Computed values

Within hybrid DFT (HSE06), the Sc_Hf-Si_Hf complex in m-HfO2 (remark: the host may rearrange around Sc_Hf–Si_Hf(+1)) is found to have a spin magnetic moment in the +1 charge state of 2 μ_B.